Calculated properties

formula & space group & system & functional & remark & result \\
\hline
orthorhombic titanium disilicide (TiSi$_2$) & Fddd & S interstitial, S takes a site of Si and pushes that atom out, under 1 bar of S2, if no compound forms & RPBE on rescaled r2SCAN geometries & not checked against measurements; the lowest interstitial has a host atom off its site, which may take a high barrier to reach & common logarithm of the equilibrium S-to-host atom ratio in solid solution at 800 °C -14.0 \\
TaN & P-62m & interstitial S, S takes a site of N and pushes that atom out, under 1 bar each of H2S and H2, if no compound forms & RPBE on rescaled r2SCAN geometries & not checked against measurements; the small cell strains the interstitial, raising its energy & common logarithm of the equilibrium S-to-host atom ratio in solid solution at 100 °C -66.2; common logarithm of the equilibrium S-to-host atom ratio in solid solution at 400 °C -37.9; common logarithm of the equilibrium S-to-host atom ratio in solid solution at 800 °C -24.6 \\
Ni3Al & Pm-3m & interstitial S, under 1 bar each of H2S and H2, if no compound forms & RPBE on rescaled r2SCAN geometries & not checked against measurements; run without spin, though r2SCAN would give the crystal moments & common logarithm of the equilibrium S-to-host atom ratio in solid solution at 100 °C -23.4; common logarithm of the equilibrium S-to-host atom ratio in solid solution at 400 °C -14.6; common logarithm of the equilibrium S-to-host atom ratio in solid solution at 800 °C -10.4 \\
hexagonal titanium (Ti) & P6$_3$/mmc & S–vacancy complex, vacancies in equilibrium, under 1 bar of S2, if no compound forms & r2SCAN meta-GGA & not checked against measurements; beyond the dilute limit, so only a formal value & common logarithm of the equilibrium S-to-host atom ratio in solid solution at 100 °C 19.9; common logarithm of the equilibrium S-to-host atom ratio in solid solution at 400 °C 9.2; common logarithm of the equilibrium S-to-host atom ratio in solid solution at 800 °C 4.3 \\
cubic aluminum (Al) & Fm$\bar{3}$m & S interstitial, under 1 bar each of H2S and H2, if no compound forms & r2SCAN meta-GGA & not checked against measurements & common logarithm of the equilibrium S-to-host atom ratio in solid solution at 100 °C -33.3; common logarithm of the equilibrium S-to-host atom ratio in solid solution at 400 °C -19.5; common logarithm of the equilibrium S-to-host atom ratio in solid solution at 800 °C -13.0 \\